Calculations on melt-quenched amorphous FeCoB (atomic ratio Fe:Co:B = 44:24:32) with DFT (r2SCAN) (remark: a learned potential made the glass) yield a harmonic vibrational heat capacity per unit mass at 100 K of 0.220 kJ/(kg K), a harmonic vibrational heat capacity per unit mass at 150 K of 0.329 kJ/(kg K), a harmonic vibrational heat capacity per unit mass at 200 K of 0.401 kJ/(kg K), a harmonic vibrational heat capacity per unit mass at 250 K of 0.450 kJ/(kg K), a harmonic vibrational heat capacity per unit mass at 300 K of 0.483 kJ/(kg K) and a harmonic vibrational heat capacity per unit mass at 400 K of 0.524 kJ/(kg K).
With r2SCAN+rVV10, we obtain for amorphous Si58Al15B14Sr13 oxynitride with 50% N (remark: a learned potential made the glass) a harmonic vibrational heat capacity per unit mass at 100 K of 0.215 kJ/(kg K), a harmonic vibrational heat capacity per unit mass at 150 K of 0.348 kJ/(kg K), a harmonic vibrational heat capacity per unit mass at 200 K of 0.466 kJ/(kg K), a harmonic vibrational heat capacity per unit mass at 250 K of 0.567 kJ/(kg K), a harmonic vibrational heat capacity per unit mass at 300 K of 0.652 kJ/(kg K) and a harmonic vibrational heat capacity per unit mass at 400 K of 0.780 kJ/(kg K).
Calculations on melt-quenched amorphous Fe9Ta with DFT (r2SCAN) (remark: a learned potential made the glass) yield a harmonic vibrational heat capacity per unit mass at 500 K of 0.355 kJ/(kg K) and a harmonic vibrational heat capacity per unit mass at 600 K of 0.358 kJ/(kg K).
With r2SCAN+rVV10, we obtain for glassy SiB4.2C4.8 (density 2.847 g/cm³) (remark: a learned potential made the glass; the glass is under strong stress) a harmonic vibrational heat capacity per unit mass at 500 K of 1.33 kJ/(kg K) and a harmonic vibrational heat capacity per unit mass at 600 K of 1.46 kJ/(kg K).
Calculations on glassy NiAlBN (atomic ratio Ni:Al:B:N = 55:14:11:20) with DFT (r2SCAN) (remark: a learned potential made the glass) yield a harmonic vibrational heat capacity per unit mass at 500 K of 0.567 kJ/(kg K) and a harmonic vibrational heat capacity per unit mass at 600 K of 0.582 kJ/(kg K).
With r2SCAN+rVV10, we obtain for glassy Zn–Sn–O (31 at.% Zn, 12.7 at.% Sn and 56.3 at.% O) (remark: a learned potential made the glass) a harmonic vibrational heat capacity per unit mass at 100 K of 0.204 kJ/(kg K), a harmonic vibrational heat capacity per unit mass at 150 K of 0.293 kJ/(kg K), a harmonic vibrational heat capacity per unit mass at 200 K of 0.360 kJ/(kg K), a harmonic vibrational heat capacity per unit mass at 250 K of 0.409 kJ/(kg K), a harmonic vibrational heat capacity per unit mass at 300 K of 0.444 kJ/(kg K) and a harmonic vibrational heat capacity per unit mass at 400 K of 0.488 kJ/(kg K).
With r2SCAN+rVV10, we obtain for glassy Hf–Sc–Si–O–N (29.8 at.% Hf, 7.9 at.% Sc, 2 at.% Si, 30.2 at.% O and 30.2 at.% N) (remark: a learned potential made the glass) a harmonic vibrational heat capacity per unit mass at 500 K of 0.333 kJ/(kg K) and a harmonic vibrational heat capacity per unit mass at 600 K of 0.345 kJ/(kg K).
Calculations on amorphous Sb49In19Te32 with r2SCAN+rVV10 (remark: a learned potential made the glass) yield a harmonic vibrational heat capacity per unit mass at 500 K of 0.202 kJ/(kg K) and a harmonic vibrational heat capacity per unit mass at 600 K of 0.203 kJ/(kg K).
Calculations on glassy Hf–Al–O–N (19.2 at.% Hf, 18.5 at.% Al, 54.9 at.% O and 7.5 at.% N) with r2SCAN+rVV10 (remark: a learned potential made the glass) yield a harmonic vibrational heat capacity per unit mass at 500 K of 0.439 kJ/(kg K) and a harmonic vibrational heat capacity per unit mass at 600 K of 0.458 kJ/(kg K).
Calculations on glassy Ge–Si–Ti–O (18 at.% Ge, 8.7 at.% Si, 6.7 at.% Ti and 66.7 at.% O) with r2SCAN+rVV10 (remark: a learned potential made the glass) yield a harmonic vibrational heat capacity per unit mass at 500 K of 0.711 kJ/(kg K) and a harmonic vibrational heat capacity per unit mass at 600 K of 0.746 kJ/(kg K).
Calculations on melt-quenched amorphous CoFeAlNb (atomic ratio Co:Fe:Al:Nb = 50:21:17:12) with DFT (r2SCAN) (remark: a learned potential made the glass; some cells are partly ordered) yield a harmonic vibrational heat capacity per unit mass at 100 K of 0.234 kJ/(kg K), a harmonic vibrational heat capacity per unit mass at 150 K of 0.317 kJ/(kg K), a harmonic vibrational heat capacity per unit mass at 200 K of 0.361 kJ/(kg K), a harmonic vibrational heat capacity per unit mass at 250 K of 0.386 kJ/(kg K), a harmonic vibrational heat capacity per unit mass at 300 K of 0.400 kJ/(kg K) and a harmonic vibrational heat capacity per unit mass at 400 K of 0.416 kJ/(kg K).
With r2SCAN+rVV10, we obtain for amorphous Zn61Ga26W13 oxide (remark: a learned potential made the glass) a harmonic vibrational heat capacity per unit mass at 100 K of 0.210 kJ/(kg K), a harmonic vibrational heat capacity per unit mass at 150 K of 0.294 kJ/(kg K), a harmonic vibrational heat capacity per unit mass at 200 K of 0.358 kJ/(kg K), a harmonic vibrational heat capacity per unit mass at 250 K of 0.406 kJ/(kg K), a harmonic vibrational heat capacity per unit mass at 300 K of 0.441 kJ/(kg K) and a harmonic vibrational heat capacity per unit mass at 400 K of 0.486 kJ/(kg K).
With r2SCAN+rVV10, we obtain for glassy GaGeSe (atomic ratio Ga:Ge:Se = 24:34:42) (remark: a learned potential made the glass) a harmonic vibrational heat capacity per unit mass at 500 K of 0.328 kJ/(kg K) and a harmonic vibrational heat capacity per unit mass at 600 K of 0.330 kJ/(kg K).
Calculations on amorphous Ge18Te72Se10 with r2SCAN+rVV10 (remark: a learned potential made the glass) yield a harmonic vibrational heat capacity per unit mass at 500 K of 0.219 kJ/(kg K) and a harmonic vibrational heat capacity per unit mass at 600 K of 0.219 kJ/(kg K).
With r2SCAN+rVV10, we obtain for glassy Te–O–W–La (20.6 at.% Te, 67.6 at.% O, 5.9 at.% W and 5.9 at.% La) (remark: a learned potential made the glass) a harmonic vibrational heat capacity per unit mass at 100 K of 0.174 kJ/(kg K), a harmonic vibrational heat capacity per unit mass at 150 K of 0.238 kJ/(kg K), a harmonic vibrational heat capacity per unit mass at 200 K of 0.285 kJ/(kg K), a harmonic vibrational heat capacity per unit mass at 250 K of 0.319 kJ/(kg K), a harmonic vibrational heat capacity per unit mass at 300 K of 0.345 kJ/(kg K) and a harmonic vibrational heat capacity per unit mass at 400 K of 0.379 kJ/(kg K).
With r2SCAN+rVV10, we obtain for glassy Si–P–O (28 at.% Si, 4.6 at.% P and 67.4 at.% O) (remark: a learned potential made the glass; the cells have voids) a harmonic vibrational heat capacity per unit mass at 100 K of 0.259 kJ/(kg K), a harmonic vibrational heat capacity per unit mass at 150 K of 0.407 kJ/(kg K), a harmonic vibrational heat capacity per unit mass at 200 K of 0.532 kJ/(kg K), a harmonic vibrational heat capacity per unit mass at 250 K of 0.639 kJ/(kg K), a harmonic vibrational heat capacity per unit mass at 300 K of 0.730 kJ/(kg K) and a harmonic vibrational heat capacity per unit mass at 400 K of 0.869 kJ/(kg K).
Calculations on amorphous Si52N25C23 at 2.590 g/cm³ with r2SCAN+rVV10 (remark: a learned potential made the glass) yield a harmonic vibrational heat capacity per unit mass at 500 K of 0.978 kJ/(kg K) and a harmonic vibrational heat capacity per unit mass at 600 K of 1.04 kJ/(kg K).
Calculations on glassy InGePSe (atomic ratio In:Ge:P:Se = 20:21:12:47) with r2SCAN+rVV10 (remark: a learned potential made the glass) yield a harmonic vibrational heat capacity per unit mass at 500 K of 0.309 kJ/(kg K) and a harmonic vibrational heat capacity per unit mass at 600 K of 0.311 kJ/(kg K).
Calculations on glassy Si:H (95 at.% Si and 5 at.% H, density 2.312 g/cm³) with r2SCAN+rVV10 (remark: a learned potential made the glass) yield a harmonic vibrational heat capacity per unit mass at 500 K of 0.844 kJ/(kg K) and a harmonic vibrational heat capacity per unit mass at 600 K of 0.867 kJ/(kg K).
Calculations on amorphous Zn52Si30W18 oxide with r2SCAN+rVV10 (remark: a learned potential made the glass) yield a harmonic vibrational heat capacity per unit mass at 500 K of 0.554 kJ/(kg K) and a harmonic vibrational heat capacity per unit mass at 600 K of 0.578 kJ/(kg K).
Calculations on glassy Sn–Mg–Zr–Zn–O (16 at.% Sn, 11.5 at.% Mg, 7.6 at.% Zr, 3.1 at.% Zn and 61.8 at.% O) with r2SCAN+rVV10 (remark: a learned potential made the glass) yield a harmonic vibrational heat capacity per unit mass at 500 K of 0.549 kJ/(kg K) and a harmonic vibrational heat capacity per unit mass at 600 K of 0.567 kJ/(kg K).
Calculations on glassy Si–Ba–B–O–N (24.8 at.% Si, 11.8 at.% Ba, 7 at.% B, 25.4 at.% O and 31 at.% N) with r2SCAN+rVV10 (remark: a learned potential made the glass) yield a harmonic vibrational heat capacity per unit mass at 500 K of 0.620 kJ/(kg K) and a harmonic vibrational heat capacity per unit mass at 600 K of 0.657 kJ/(kg K).
With r2SCAN+rVV10, we obtain for glassy B–Ca–Al–O–N (27.9 at.% B, 17.8 at.% Ca, 2.4 at.% Al, 29 at.% O and 22.8 at.% N) (remark: a learned potential made the glass) a harmonic vibrational heat capacity per unit mass at 100 K of 0.320 kJ/(kg K), a harmonic vibrational heat capacity per unit mass at 150 K of 0.482 kJ/(kg K), a harmonic vibrational heat capacity per unit mass at 200 K of 0.611 kJ/(kg K), a harmonic vibrational heat capacity per unit mass at 250 K of 0.716 kJ/(kg K), a harmonic vibrational heat capacity per unit mass at 300 K of 0.805 kJ/(kg K) and a harmonic vibrational heat capacity per unit mass at 400 K of 0.940 kJ/(kg K).
With r2SCAN+rVV10, we obtain for glassy Ta–La–O (20.6 at.% Ta, 11.1 at.% La and 68.3 at.% O) (remark: a learned potential made the glass) a harmonic vibrational heat capacity per unit mass at 500 K of 0.350 kJ/(kg K) and a harmonic vibrational heat capacity per unit mass at 600 K of 0.361 kJ/(kg K).
With r2SCAN+rVV10, we obtain for glassy Si–La–O (23.3 at.% Si, 12 at.% La and 64.7 at.% O) (remark: a learned potential made the glass) a harmonic vibrational heat capacity per unit mass at 100 K of 0.209 kJ/(kg K), a harmonic vibrational heat capacity per unit mass at 150 K of 0.306 kJ/(kg K), a harmonic vibrational heat capacity per unit mass at 200 K of 0.382 kJ/(kg K), a harmonic vibrational heat capacity per unit mass at 250 K of 0.443 kJ/(kg K), a harmonic vibrational heat capacity per unit mass at 300 K of 0.493 kJ/(kg K) and a harmonic vibrational heat capacity per unit mass at 400 K of 0.565 kJ/(kg K).
Calculations on glassy Si–B–Sr–O (19.3 at.% Si, 13.3 at.% B, 4.4 at.% Sr and 63 at.% O) with r2SCAN+rVV10 (remark: a learned potential made the glass) yield a harmonic vibrational heat capacity per unit mass at 100 K of 0.278 kJ/(kg K), a harmonic vibrational heat capacity per unit mass at 150 K of 0.410 kJ/(kg K), a harmonic vibrational heat capacity per unit mass at 200 K of 0.522 kJ/(kg K), a harmonic vibrational heat capacity per unit mass at 250 K of 0.618 kJ/(kg K), a harmonic vibrational heat capacity per unit mass at 300 K of 0.701 kJ/(kg K) and a harmonic vibrational heat capacity per unit mass at 400 K of 0.830 kJ/(kg K).
Calculations on glassy Sn–In–Ga–O (17.5 at.% Sn, 10.9 at.% In, 8 at.% Ga and 63.5 at.% O) with r2SCAN+rVV10 (remark: a learned potential made the glass) yield a harmonic vibrational heat capacity per unit mass at 100 K of 0.166 kJ/(kg K), a harmonic vibrational heat capacity per unit mass at 150 K of 0.245 kJ/(kg K), a harmonic vibrational heat capacity per unit mass at 200 K of 0.307 kJ/(kg K), a harmonic vibrational heat capacity per unit mass at 250 K of 0.353 kJ/(kg K), a harmonic vibrational heat capacity per unit mass at 300 K of 0.386 kJ/(kg K) and a harmonic vibrational heat capacity per unit mass at 400 K of 0.430 kJ/(kg K).
Calculations on amorphous Co64Ta20Hf16 with DFT (r2SCAN) (remark: a learned potential made the glass) yield a harmonic vibrational heat capacity per unit mass at 500 K of 0.238 kJ/(kg K) and a harmonic vibrational heat capacity per unit mass at 600 K of 0.240 kJ/(kg K).
Calculations on glassy Si–B–Ca–O–N (23.5 at.% Si, 8.5 at.% B, 8.5 at.% Ca, 42.3 at.% O and 17.3 at.% N) with r2SCAN+rVV10 (remark: a learned potential made the glass) yield a harmonic vibrational heat capacity per unit mass at 500 K of 0.972 kJ/(kg K) and a harmonic vibrational heat capacity per unit mass at 600 K of 1.04 kJ/(kg K).
Calculations on melt-quenched amorphous NiYSi (atomic ratio Ni:Y:Si = 56:36:8) with DFT (r2SCAN) (remark: a learned potential made the glass) yield a harmonic vibrational heat capacity per unit mass at 500 K of 0.364 kJ/(kg K) and a harmonic vibrational heat capacity per unit mass at 600 K of 0.366 kJ/(kg K).
With r2SCAN+rVV10, we obtain for glassy Ga–Ge–W–O (17.3 at.% Ga, 9.8 at.% Ge, 6.8 at.% W and 66 at.% O) (remark: a learned potential made the glass; the cells have voids) a harmonic vibrational heat capacity per unit mass at 500 K of 0.510 kJ/(kg K) and a harmonic vibrational heat capacity per unit mass at 600 K of 0.531 kJ/(kg K).
Calculations on melt-quenched amorphous FeCoB (atomic ratio Fe:Co:B = 50:24:26) with DFT (r2SCAN) (remark: a learned potential made the glass) yield a harmonic vibrational heat capacity per unit mass at 100 K of 0.228 kJ/(kg K), a harmonic vibrational heat capacity per unit mass at 150 K of 0.330 kJ/(kg K), a harmonic vibrational heat capacity per unit mass at 200 K of 0.394 kJ/(kg K), a harmonic vibrational heat capacity per unit mass at 250 K of 0.437 kJ/(kg K), a harmonic vibrational heat capacity per unit mass at 300 K of 0.465 kJ/(kg K) and a harmonic vibrational heat capacity per unit mass at 400 K of 0.500 kJ/(kg K).